First-principles data

When triclinic tetrathiafulvalene (C6H4S4) (at 4 GPa) is calculated with LDA, the computed Eg^dir is 1.189 eV.